Simulation summary

| formula | system | functional | remark | result |
|---|---|---|---|---|
| interstitially incorporated Au in amorphous TiN | initial guess: largest voids, structure relaxed, mean across sites | DFT-r2SCAN | this method missed its lab check; a learned potential made the glass; other atoms move most in some hops; some hops don't start from their lowest state; an estimate, as the glass settled further at some sites; the glass settled further at some sites; single hops understate the barrier to diffusion | E_sol at the saddle point of the easiest hop, referenced to bulk Au 4.05 eV |
| interstitially incorporated Sb in amorphous Ru72B28 | initial guess: largest voids, structure relaxed, mean across sites | DFT-r2SCAN | not checked against measurements; a learned potential made the glass; other atoms move most in some hops | E_sol at the saddle point of the easiest hop, referenced to bulk Sb 3.08 eV |
| an extra La atom in amorphous Ir45Ta55 | relaxed from the largest voids, mean over sites | RPBE on r2SCAN geometries | not checked against measurements; a learned potential made the glass; other atoms move most in some hops; some hops end in hardly any well | E_sol at the saddle point of the easiest hop, referenced to bulk La 4.01 eV |
| an extra Sn atom in amorphous Ta40W35Si25 | relaxed from the largest voids, mean over sites | RPBE on r2SCAN geometries | the same calculation in r2SCAN missed its lab check; a learned potential made the glass; an estimate, as the glass settled further at some sites; single hops understate the barrier to diffusion | E_sol at the saddle point of the easiest hop, referenced to bulk Sn 3.66 eV |